Calculations on Al₄Ga₄TeSe₇ in P3m1 with DFT-LDA yield a computed band gap of 0.7 eV.